Calculated properties

Ti6BGaSi in P-6
functional: DFT (PBE)
energy of mixing from Ti6BSi2 and Ti6BGa2 in the P-62m structure: 0.372 meV/atom